DFT results

At the LAK on r2SCAN geometries level, an O atom (bonded to 4 In; 2.99 Å from the defect) at an O vacancy (charge +2; the missing O was bonded to 3 In; nearest metals In at 2.2 Å, In at 2.4 Å, In at 2.7 Å, Zn at 2.9 Å and In at 3.4 Å) in amorphous In-Zn oxide (In:Zn = 5:1) (remark: such values missed their lab check; a learned potential made the glass) shows a quadrupole coupling C_Q of ¹⁷O of 1.57 MHz.